With r²SCAN+rVV10, we obtain for P42/nmc-phase ZrO₂ with 3.12% Y and 3.12% Ga cation substitution, compensated by vacancies on 1.56% of the O sites (zero pressure, one Zr₃₀YGaO₆₃ SQS) a density (ρ) of 6.037 g/cm^3 and an effective polar phonon frequency of 228 cm⁻¹.
Calculations on cyclo[CH(Si)CHCHCHCH]* on Ni/Si-terminated NiSi(111) with optB88-vdW//rev-vdW-DF2 (remark: the same calculation in rev-vdW-DF2 missed its lab check) yield a formation energy taking SiH₄(g), CH₄(g) and H₂(g) as reference states of 4.32 eV.
With r2SCAN, we obtain for an O vacancy (charge +1; the missing O was bonded to 1 Ga and 2 Zn; nearest metals Zn at 1.8 Å, Ga at 1.9 Å, Zn at 2.3 Å, Zn at 3.5 Å and Zn at 3.6 Å) in amorphous InGaZnO_x (In/Ga/Zn molar ratio 1/1/4) (remark: not checked against measurements; a learned potential made the glass; this form is never the stable one in HSE06) an In, Ga and H hyperfine-induced ESR width (SD of the full spectrum about its centre) of 38.6 mT, an overall ESR hyperfine broadening from In, Ga and H nuclei (standard deviation σ, single dominant nucleus excluded) of 6.4 mT and a fractional spin participation ratio in a supercell of approximately 160 atoms of 0.056.
With CCSD(T)//ωB97X-D3(BJ), we obtain for the gas-phase dissociative ionization e⁻ + CHF=CH → C2H2⁺ + F + 2 e⁻ (parent molecule: 2-fluorovinyl radical) (remark: not checked against measurements) a thermochemical threshold at 0 K of 13.21 eV.
With HSE06, we obtain for a Si atom (bonded to 3 Si at 2.33 to 2.42 Å; 0.0 Å from the defect's centre; 0.7 Å into the Si from the Si/SiO2 interface at the channel's lower face) at a Si dangling bond (backed by three Si) (charge 0; spin moment 1 μB; 0.7 Å into the Si from the Si/SiO2 interface at the channel's lower face) in a stack of HfO2/SiO2 on Si(001) (remark: one small model of the interface) a q_Si (IAO, ground state) of -0.05 e.
Calculations on an O vacancy holding two H in amorphous In-Ga-Zn oxide (In:Ga:Zn = 4:2:3) with r2SCAN (remark: a learned potential made the glass; not checked against measurements; in r2SCAN it would probably ionise first at some sites) yield a standard deviation among sites of the lowest barrier to a single H jump between cations, q = 0 of 0.37 eV.
With r2SCAN, we obtain for an As substitutional on Si in beta-Si₃N₄ (charge -1, atom: As with 3 N at 1.86 to 1.90 Å, part of the defect) a net Bader charge on As in the ground state of 1.42 e.
Calculations on a rutile-type TiO₂–SiO₂ superlattice with (101) interfaces (alternating 2 and 1 cation planes, zero stress, space group P21/c, ideal rutile axes) with PBEsol (remark: the same calculation in r2SCAN+rVV10 missed its lab check; undoped rutile TiO2 comes out much too soft) yield a soft phonon frequency for polarization along a of 180 cm⁻¹, a soft TO mode frequency for E ∥ b of 203 cm⁻¹, a frequency of the c-polarised soft phonon of 222 cm⁻¹, a relative contribution of the soft mode to the lattice dielectric constant along a of 0.21, a soft-mode fraction of the ionic dielectric constant along b of 0.65 and a relative contribution of the soft mode to the lattice dielectric constant along c of 0.45.
With PBE0-D3(BJ)//ωB97X-D3(BJ), we obtain for the gas-phase dissociative electron attachment e⁻ + GeEtCl → GeCl⁻ + C2H5 (remark: not checked against measurements) a thermochemical threshold at 0 K of 1.14 eV.
Calculations on the gas-phase dissociative ionization e⁻ + Ru(allyl)2(CO)2 → Ru(allyl)(CO)2⁺ + allyl + 2 e⁻ with B2GP-PLYP-D3(BJ)//ωB97X-D3(BJ) (remark: not checked against measurements) yield a thermochemical threshold at 0 K of 9.95 eV.
With r²SCAN-D4//ωB97X-D3(BJ), we obtain for the gas-phase electron–TiFCl₃ collision process yielding the TiFCl₂⁺ fragment ion, a neutral Cl atom and 2 free electrons (remark: not checked against measurements) a thermochemical threshold at 0 K of 13.01 eV.
With HSE06 ΔSCF on r²SCAN+rVV10 geometries, we obtain for a C atom (in a molecule with no bond to the surface; bonded to H and 2 C; one of 5 alike) of intact adsorbed SiPh(OMe)3 on SiO₂ (amorphous, 4.1 surface OH per nm²) (0.69 nm⁻² coverage) (remark: its lab check passed, but had no case like this; one small patch, and a learned potential made the glass; the surface is metastable, as it has a lower form) a C 1s binding energy (referenced to the vacuum level of the adsorbate-free surface, calibrated to one measured line) of 289.66 eV.
Calculations on one W atom on free-standing monolayer 1H-WS2 with one W vacancy with HSE06+rVV10 on r²SCAN+rVV10 geometries (remark: the same calculation in r2SCAN+rVV10 missed its lab check) yield a binding energy at the most stable site, relative to the free atom (positive = bound) of 16.03 eV and a lowest-energy-site energy with respect to an adatom on the pristine monolayer of -14.68 eV.
Calculations on the cleavage of the Si–Br bond in Si(SiH₃)₃–Br (a cluster model of halogen-etched silicon) by NH₃ in aqueous solution (3 additional explicit H₂O, etchant at 1 mol L⁻¹, associative reaction path) with r²SCAN-D4/SMD//B3LYP-D4 (remark: this method missed its lab check; the change with temperature is unreliable) yield a log10 of the pseudo-first-order Eyring rate constant per bond in s⁻¹ at 80 °C and 1 mol/L etchant of 4.4.
With RPBE, we obtain for grain-boundary P in bcc Mo, S3 (111)[1-10] symmetric tilt boundary (1 solute atom per 0.69 nm²) (remark: the same calculation in r2SCAN missed its lab check) a ΔE_seg for the most stable segregation site, bulk Mo substitutional reference (negative = attractive) of -1.64 eV.
With r²SCAN-D4/SMD//B3LYP-D4, we obtain for the aqueous cleavage of the Si-Si bond of SiH3-SiH3 (a cluster model of silicon) by water (helped by F⁻) (reactants plus 3 explicit H2O, etchant conc. 1 M, direct non-adduct route) (remark: this method missed its lab check; the change with temperature is unreliable; rough, as its top isn't a saddle) a log10 of the pseudo-first-order Eyring rate constant per bond in s⁻¹ at 80 °C and 1 mol/L etchant of -4.5.
Calculations on an O atom (bonded to 1 In and 2 Ga; to 1 In, 2 Ga and 1 Zn without the defect; 1.84 Å from the defect) at interstitial H (charge +1; as a hydroxyl; nearest metals Zn at 2.2 Å, Ga at 2.5 Å, Ga at 2.8 Å, Zn at 2.8 Å and In at 3.0 Å) in amorphous InGaZnO_x (In/Ga/Zn molar ratio 3/1/2) with r2SCAN (remark: not checked against measurements; a learned potential made the glass; without the cell's charged background, about 0.2 eV higher per unit of positive charge; with the core hole its sign may differ) yield an initial-state O 1s binding energy relative to the average for oxygen in the defect-free film of -0.32 eV and an initial-state ΔBE(O 1s) vs. the same atom without the defect of -0.16 eV.
Calculations on gaseous CS2 (name: carbon disulfide) with CCSD(T)//ωB97X-D3(BJ) (remark: not checked against measurements) yield an electron affinity E(optimized neutral) − E(optimized anion) of 0.43 eV and an anion vertical electron detachment energy (VEDE) of 1.17 eV.
Calculations on polar orthorhombic (Pca21) HfO₂ with Al on 6.25% of the cation sites and F on 3.12% of the anion sites (zero pressure, one Hf₃₀Al₂O₆₂F₂ SQS) with r²SCAN+rVV10 yield an average clamped static dielectric constant of 21.6, a static dielectric constant for E ∥ a (long axis), clamped cell of 19.5, a static dielectric constant along b at fixed strain of 22.7 and an εc at fixed strain (static, polar axis) of 22.6.
With HSE06, we obtain for an oxygen divacancy in hexagonal La₂O₃ (P-3m1) (charge -2, spin 1, on the O site with 6 La at a mean 2.73 Å and the O site with 4 La at a mean 2.39 Å, about Cs symmetry, nucleus: La with 7 O at 2.32 to 2.74 Å, 6.64 Å from the atom with the most spin, mean of 2 alike) an atomic spin population (Voronoi partitioning) of 0.005 electrons, a d contribution to the site's PAW-sphere spin magnetisation of 0.003 electrons and a f component of the site's PAW-sphere spin magnetisation of 0.001 electrons.
Calculations on m-phase HfO₂ (P21/c) with a carbon content of 3.12% of all cations (zero pressure, one Hf₃₁CO₆₄ SQS) with r²SCAN+rVV10 (remark: not checked against measurements) yield a minimum pseudocubic lattice parameter of 5.110 angstrom, a length of the middle pseudocubic axis of 5.162 angstrom and a largest of the three pseudocubic cell lengths of 5.280 angstrom.
With PBEsol ΔSCF on r²SCAN+rVV10 geometries, we obtain for a surface Al atom (bonded to F and 4 O; 2.0 Å below the surface's top heavy atom) of amorphous Al2O3 with 7.2 F per nm² (remark: its lab check passed, but had no case like this; one small patch, and a learned potential made the glass; the surface is metastable, as it has a lower form) a ΔEB(Al 2p3/2) relative to the substrate line of 0.87 eV.
Calculations on the gas-phase dissociative electron attachment e⁻ + TiFCl → TiCl⁻ + F with r²SCAN-D4//ωB97X-D3(BJ) (remark: not checked against measurements) yield a thermochemical threshold at 0 K of 5.52 eV.
With ωB97M-V//ωB97X-D3(BJ), we obtain for gaseous RuMeCl2 (name: dichloro(methyl)ruthenium) (remark: not checked against measurements; a ground state's spin is unsure) an AIE of 9.22 eV.